Within hybrid DFT (HSE06), the (0001) surface plane of dicobalt triselenide (Co₂Se₃) (R3̄c) (5.2 Å thick layer) is found to have a largest local magnetic moment (spin contribution) of 2.276 Bohr magnetons.
Within r2SCAN+rVV10, manganous bromide (MnBr₂) (P6₃mc) is found to have a largest local magnetic moment (spin contribution) of 4.511 Bohr magnetons. In the lab, MnBr2 (CdI2 type, P-3m1) shows an ordered moment of 5 μB (for Mn).
Within SCAN+rVV10, the (112̄0) surface plane of RuTlF₆ (ruthenium thallium fluoride) (R3̄m) (15.5 Å thick layer) is found to have a largest local magnetic moment (spin contribution) of 2.145 Bohr magnetons.
In-site Pb (PbIn) (site 1 of 2) in In₂GaAl₃P₆ (indium gallium aluminum phosphide) (P3m1) (1-in-6 replacement) was studied in LAK, where its largest local magnetic moment (spin contribution) equals 0.139 Bohr magnetons.
Within hybrid DFT (HSE06), Mo4AlS8 (F-43m) is found to have a largest local magnetic moment (spin contribution) of 0.199 Bohr magnetons.
A (100) film of In8Se (about 11 Å thick, with Fe for the outermost In) was studied in HISS, where its largest local magnetic moment (spin contribution) equals 3.312 Bohr magnetons.
A (001)-oriented slab of Pb₂RuBiO₆ (lead ruthenium bismuth oxide) (~8 Å thick, indexed on the ordered crystal's axes) was studied in HISS (remark: not the ground state), where its largest local magnetic moment (spin contribution) equals 1.679 Bohr magnetons.
BaPbUCoO₆ (F4̄3m) was studied in PBEsol+U, where its largest local magnetic moment (spin contribution) equals 2.613 Bohr magnetons.
Within DFT (PBEsol), the (101̄0) surface plane of Rb₂LiCrI₆ (rubidium lithium chromium iodide) (P3̄m1) (20.5 Å thick layer) is found to have a largest local magnetic moment (spin contribution) of 3.029 Bohr magnetons.
The (1 0 0) surface plane of MnZn₂N₃ (manganese zinc nitride) (Cmc2₁) (14.1 Å thick layer) was studied in r2SCAN+rVV10 (remark: not the ground state), where its largest local magnetic moment (spin contribution) equals 1.768 Bohr magnetons.
The (1 0 0) surface plane of Cs₂CuMnCl₆ (cesium copper manganese chloride) (I4/mmm) (14.4 Å thick layer) was studied in r2SCAN+rVV10, where its largest local magnetic moment (spin contribution) equals 4.374 Bohr magnetons.
Within DFT (r2SCAN), the (1 0 0) surface plane of SrV₃O₈ (strontium vanadium oxide) (C2/m) (4.3 Å thick layer) is found to have a largest local magnetic moment (spin contribution) of 0.424 Bohr magnetons.
Within DFT (r2SCAN), bunsenite (nickelous oxide) (remark: not the ground state) is found to have a largest local magnetic moment (spin contribution) of 1.699 Bohr magnetons. Experimentally, NiO (Fm-3m) has an ordered moment of 1.8 μB (rock salt, for Ni, approximate).
W substituting for Cd in CdIn2O4 (I41/amd) (1 in 4) was studied in DFT (PBEsol) (remark: doubtful: differences from other cells or methods may come from unequal k-meshes, smearings or other settings), where its largest local magnetic moment (spin contribution) equals 0.125 Bohr magnetons.
The (0 0 1) surface plane of gadolinium manganite (GdMnO₃) (Pnma) (10.6 Å thick layer) was studied in DFT (PBEsol) (remark: not the ground state), where its largest local magnetic moment (spin contribution) equals 6.878 Bohr magnetons.
LiFeO₃ (lithium iron oxide) (R3̄) was studied in DFT (PBEsol), where its largest local magnetic moment (spin contribution) equals 2.100 Bohr magnetons.